* GaInO4Zn (P2/m), Va_{In}, Ga and Zn ordered in rows, charge -1, spin 1, on the In site with 6 O at a mean 2.19 Å, about C2h symmetry, nucleus: Zn with 5 O at 1.96 to 2.21 Å, 2.02 Å from the atom with the most spin, mean of 2 alike: hybrid DFT (HSE06) (remark: this charge is never the stable one) ⁶⁷Zn quadrupolar coupling constant CQ -7.78 MHz, ηQ 0.54, N↑ − N↓ in the atom's Voronoi cell 0.006 electrons, atomic s spin population ρs (PAW sphere) -0.004 electrons, p-orbital spin population in the atom's PAW sphere -0.004 electrons, Nd↑ − Nd↓ in the atom's PAW sphere 0.014 electrons